DFT results

| formula | symmetry | method | result |
|---|---|---|---|
| CuMnZr₆ | I4/mmm, no. 139 | DFT-r2SCAN | mean Bader basin volume V_Bader of Zr 20.6 Å^3; mean Bader basin volume V_Bader of Mn 20.6 Å^3; mean Bader basin volume V_Bader of Cu 19.8 Å^3 |
| C₁₄H₁₈Cl₂N₂Pd | P1̄, no. 2 | r²SCAN+rVV10 | mean Bader basin volume V_Bader of N 11.3 Å^3; mean Bader basin volume V_Bader of H 6.4 Å^3; mean Bader basin volume V_Bader of Pd 16.4 Å^3; mean Bader basin volume V_Bader of C 9.6 Å^3; mean Bader basin volume V_Bader of Cl 33.3 Å^3 |
| Cs₂N₄O₁₂Pd | P2₁/c, no. 14 | DFT-r2SCAN | mean Bader basin volume V_Bader of Cs 37.0 Å^3; mean Bader basin volume V_Bader of Pd 19.2 Å^3; mean Bader basin volume V_Bader of N 5.9 Å^3; mean Bader basin volume V_Bader of O 16.2 Å^3 |
| C₂H₇BaO₈P | P2₁/c, no. 14 | r²SCAN+rVV10 | mean Bader basin volume V_Bader of Ba 23.3 Å^3; mean Bader basin volume V_Bader of H 2.5 Å^3; mean Bader basin volume V_Bader of C 6.6 Å^3; mean Bader basin volume V_Bader of P 3.6 Å^3; mean Bader basin volume V_Bader of O 16.6 Å^3 |